Within PET-MAD-S 1.6+D3(BJ) (machine-learned potential), ScRbGeBr6(11-20) (No. 149) (t_film = 7.0 Å) is found to have a surface energy of 0.16 J/m2.
Within DFT (r2SCAN), RuFeRhGa (F-43m) is found to have a density of states within about 0.2 eV of the Fermi level of 0.435 states/eV per atom, a mean Fermi velocity of 4.416 10⁵ m/s, a spin polarisation near the Fermi level of 59.78 %, a shear modulus (Hill average) of 111.8 GPa, a Young's modulus (Hill average) of 288.4 GPa and an elastic constant C11 of 341.7 GPa.
ordered Zn0.5Cd0.5WSe4 (No. 3) was studied in DFT (r2SCAN), where its reflectance at 589 nm equals 52.40 %, its refractive index at 589 nm equals 2.317, its extinction coefficient at 589 nm equals 2.910, its refractive index at 193 nm equals 1.844 and its extinction coefficient at 193 nm equals 1.460.
La substituting for Y (8-fold site) in Y5Ge3 (P63/mcm) (1 in 20) was studied in r2SCAN+SOC (remark: doubtful: it includes the strain energy of another functional's geometry), where its substitution energy equals 0.45 eV.
Within r2SCAN+SOC, InAgKCl6(100) (No. 5) (t_film = 13.8 Å) (remark: doubtful: it includes the strain energy of another functional's geometry) is found to have a surface energy of 0.15 J/m2.
Neutral boron at an interstitial site (B(i)) in ZnPt5As (No. 123) (28-atom cell, chemical potentials of the pure elements) was studied in rMS-RPBEl (remark: doubtful: it includes the strain energy of another functional's geometry), where its formation energy equals 0.46 eV.
Within DFT (r2SCAN), ordered Mn3Si0.25Ge0.75 (No. 221) (remark: doubtful: the cells may be in different spin or electronic states, so their differences needn't come from the stated change) is found to have a density of 7.392 g/cm³, a mean distance to the nearest neighbour of 2.533 Å, a lattice constant a of 5.880 Å, a mean distance from Ge to its 8 nearest neighbours of 2.556 Å and a mean distance from Si to its 8 nearest neighbours of 2.519 Å.
Within r2SCAN+SOC, germanium-site aluminum (Al(Ge)) (site 1 of 5) in Mo3VGe5Si3 (No. 6) (1 out of 10) is found to have a density of states within about 0.4 eV of the Fermi level of 0.346 states/eV per atom.
Within MS1, niobium-site vanadium in NbS (No. 156) (1 out of 18) is found to have a density of states within about 0.4 eV of the Fermi level of 0.603 states/eV per atom.
Within DFT (PBEsol), a neutral Cu vacancy in CaScCuS2Te (Cmcm) (36-atom cell) is found to have a calculated gap between filled and empty levels of 0.000 eV.
Within HISS+SOC, TlNa2As(010) (No. 11) (t_film = 4.5 Å) is found to have a calculated smallest direct gap of 1.070 eV.
A neutral gold-on-iridium antisite (Au(Ir)) (site 1 of 3) in Zn6AuIr5 (No. 71) (24-atom supercell) was studied in DFT (r2SCAN), where its density of states within about 0.4 eV of the Fermi level equals 0.342 states/eV per atom.
A 2D slab of Pt2HfS6 (No. 148) (thickness 1 layer) was studied in r2SCAN+D3(BJ), where its formation energy equals -0.82 eV/atom.
A neutral missing titanium atom (V(Ti)) (next to 4 Co, 4 Ru, 1 Ta and 5 Ti) in CoRu4Ta2Ti3 (No. 99) (40-atom supercell) was studied in HSE12s, where its density of states within about 0.4 eV of the Fermi level equals 0.515 states/eV per atom.
Bi3SbO6 (No. 7) was studied in DFT (PBEsol), where its density equals 8.845 g/cm³, its mean distance to the nearest neighbour equals 2.132 Å, its lattice constant a equals 5.824 Å, its lattice constant b equals 7.951 Å, its lattice constant c equals 7.491 Å and its β of the conventional cell equals 113.9 °.
Magnesium-site cadmium (Cd(Mg)) in Ga3Pd2RhMg3 (No. 189) (1 out of 9) was studied in DFT (r2SCAN), where its density of states within about 0.4 eV of the Fermi level equals 0.381 states/eV per atom.
Within hybrid DFT (HSE06), ordered AlP0.5Sb0.5(110) (No. 26) (t_film = 10.6 Å) is found to have a mean distance to the nearest neighbour of 2.409 Å, a distance between the film's outermost nuclei of 9.113 Å and a shortest distance between two atoms of 2.256 Å.
Iron-site zirconium (Zr(Fe)) (next to 8 Fe) in D03 GaFe3 (1 out of 24) was studied in MS1 (remark: doubtful: the cells may be in different spin or electronic states, so their differences needn't come from the stated change), where its density of states within about 0.4 eV of the Fermi level equals 0.713 states/eV per atom and its spin polarisation near the Fermi level equals -44.46 %.
Within DFT (r2SCAN), hexagonal RhB is found to have a volume of 10.1 Å³/atom.
A 2D slab of VPO5 (No. 129) (2-layer slab) was studied in HSE06+D3, where its mean distance to the nearest neighbour equals 1.536 Å, its height between the outermost atoms equals 6.557 Å and its mean spacing of the layers equals 4.461 Å.
AuPd2Ba(11-20) (No. 166) (t_film = 6.9 Å) was studied in DFT (r2SCAN), where its work function equals 3.46 eV.
Within DFT (PBEsol), calcium-site potassium (K(Ca)) in post-titanite CaGe2O5 (1 out of 4) is found to have a calculated gap between filled and empty levels of 0.000 eV.
RuTi3 (No. 225) was studied in DFT (PBEsol), where its formation energy equals -0.29 eV/atom.
Within DFT (LDA), Zn2ScGe (No. 123) is found to have a density of states within about 0.4 eV of the Fermi level of 0.315 states/eV per atom.